| Crystal | Symmetry | Case | Functional | Result |
|---|---|---|---|---|
| AlKP4O12 | C2/m | T/K = 300 | r²SCAN | median phonon scattering time for heat-carrying modes in the direction of poorest heat conduction 1.7 ps |
| Zr(C2O4)(OH)2 | C2/c | at 300 K | r²SCAN | median τ of heat-carrying phonons along the κ_max direction 6.9 ps |
| LiSr2BeB3O8 | P2_1/c | T/K = 300 | r²SCAN | τ_median of heat-conducting phonons 3.4 ps |
| Mg3Si4O12H2 | P-1 | T/K = 300 | r2SCAN+rVV10 | median τ of heat-carrying phonons along the κ_max direction 5.0 ps |
| VS2O8 | C2/m | T/K = 300 | r2SCAN+U+rVV10 | median phonon scattering time for heat-carrying modes in the direction of poorest heat conduction 4.2 ps |
| CuBSe2 | C2/m | T/K = 600 | r²SCAN | median phonon scattering time for heat-carrying modes in the direction of poorest heat conduction 1.7 ps |
| V2CaO6 | C2/c | T/K = 300 | r²SCAN | median phonon scattering time for heat-carrying modes in the direction of poorest heat conduction 3.4 ps |